Simulation summary

Formula & Symmetry & System & Functional & Remark & Conduction-band effective mass [m_e] & experimental value \\
\hline
ordered Ga$_{0.5}$Al$_{0.5}$As & Cm & - & r²SCAN & - & 0.13 & - \\
Sn2SSe3 & P2/m & +2.4% biaxial strain in the (001) plane & PBE+D3(BJ) & doubtful & 0.08 & - \\
double perovskite YNaCs$_2$Cl$_6$ & - & at the lattice parameters of Cs$_2$NaLaCl$_6$ & GGA-PBE & - & 2.03 & - \\
ScSbSeTe$_2$ & Cm & - & r2SCAN+rVV10 & - & 0.52 & - \\
Mg2SSe & P4/mmm & -1.5% uniaxial strain along [110] & GGA-PBEsol & - & 0.31 & - \\
TaNaN$_2$ & R$\bar{3}$m & - & GGA-PBEsol & - & 0.34 & - \\
CuIO$_3$ & P6$_3$ & - & GGA-PBEsol & doubtful & 0.78 & - \\
HfPtS4 & P3m1 & - & r2SCAN+rVV10 & - & 0.59 & - \\
27R-SiC & R3m & +1.6% strain along [11$\bar{2}$0], no Poisson relaxation & GGA-PBEsol & - & 0.39 & unstrained SiC (phase not stated): electron mass = 0.6 m_e \\
Cd$_2$AgCCl & Imma & Ima2 ordering & r²SCAN & - & 0.25 & - \\
GeSiO4 & P2/c & -1% biaxial strain in the (001) plane & r²SCAN & - & 0.33 & - \\
ordered InP$_{0.2}$As$_{0.8}$ & R3m & - & r2SCAN+D3(BJ) & doubtful: the gap is so narrow that the bands may be inverted & 0.02 & - \\
Ca2TiSiO6 & P4/mmm & -0.5% uniaxial strain along [110] & GGA-PBEsol & doubtful & 0.53 & - \\
GeBi$_3$SbTe$_7$ & P3m1 & - & rev-vdW-DF2 & - & 0.12 & - \\
CdSnO$_2$ & P4mm & at the lattice parameters of SnZnO$_2$ & PBE+D3(BJ) & - & 0.34 & - \\
cubic BaTiO3 & Pm-3m & +5.4% shear strain between [110] and [001] & DFT-LDA & - & 0.52 & unstrained BaTiO3 (P4mm): electron mass = 6.5 m_e \\
ZrAl$_2$PbO$_6$ & R32 & - & GGA-PBE & - & 1.40 & - \\
ordered KTa$_{0.5}$Nb$_{0.5}$O$_3$ & P4/mmm & [001], [100] shear strain component = +1.8% & GGA-PBEsol & doubtful & 0.39 & - \\
ordered Ge$_{1.5}$Si$_{1.5}$N$_4$ & P$\bar{6}$ & biaxially strained by -1.5% in the (0001) plane & GGA-PBE & - & 0.39 & - \\
SnCaCl$_4$ & P4/nmm & pressure: 3 GPa & GLLB-SC & doubtful & 0.78 & - \\
InCl3 & R-3c & - & PBE+D3(BJ) & - & 0.42 & - \\
cubic SnBaO$_3$ & Pm$\bar{3}$m & uniaxial [001] strain of -1% & revPBE & - & 0.13 & SnBaO3 (cubic perovskite, Pm-3m): electron mass = 0.19 m_e (film, 1.6e+19 carriers per cm³, at or below this carrier density) \\
NbTaO$_5$ & P2$_1$/m & biaxially strained by +1.6% in the (001) plane & GGA-PBEsol & - & 0.67 & - \\
ordered Na$_2$S$_{0.5}$Se$_{0.5}$ & P4/mmm & biaxially strained by +2% in the (001) plane & GGA-PBEsol & - & 0.25 & - \\
ordered Cd$_{0.5}$Mg$_{0.5}$Ga$_2$O$_4$ & F$\bar{4}$3m & +2% biaxial strain parallel to (001), zero out-of-plane strain & PBE+D3 & - & 0.23 & - \\
ordered AlIn$_{0.5}$Ga$_{0.5}$O$_3$ & R3 & - & GGA-PBEsol & - & 0.29 & - \\
ordered Ge$_{0.2}$Si$_{0.8}$C & I$\bar{4}$ & uniaxial [110] strain of -3% & DFT-LDA & - & 0.30 & - \\
Ge$_3$In$_2$O$_6$ & I4/mmm & - & r²SCAN & - & 0.72 & - \\
SiO$_2$ & Ima2 & biaxially strained by +1% in the (001) plane & PBE+D3 & - & 0.60 & SiO2 (amorphous): electron mass = 0.5 m_e (film, tunnelling effective mass, thermally grown thin oxide, Fowler-Nordheim tunnelling) \\
As2SiTeO8 & Pm & - & RPBE & - & 0.88 & - \\
VTaO$_5$ & P2$_1$/m & uniaxial [100] strain of -1% & GGA-PBEsol & doubtful & 4.63 & - \\
B$_4$N$_3$P & Imm2 & - & PBE+D3(BJ) & - & 0.34 & - \\